First-principles data

Crystal	Symmetry	Case	Method	Remark	Electron affinity χ [eV]
Sn3TeSeS4	-	sheet	TPSS	doubtful	5.0
orthorhombic Pb2SrF6(100) slab	#71	8.3 Å film	DFT (PBEsol)	-	1.7
trigonal PdLiKCl6(11-20) slab	#149	9.4 Å film	HISS	-	7.2
orthorhombic ZnCaO2(001) slab	#62	10.7 Å film	HISS	-	3.3
monoclinic PtSn2S6	#12	sheet, 2 layers	r²SCAN+rVV10	-	4.9
α-VAgO3(001) slab	-	10.6 Å film	r²SCAN+D3(BJ)	-	4.9
ordered W0.75Mo0.25STe	-	Se on the S site (site 2 of 2) in a sheet, 1 in 12	DFT (PBEsol)	-	3.7
monoclinic Ga3In3STe5	#8	sheet, 1 layer	r²SCAN+D4	doubtful	3.9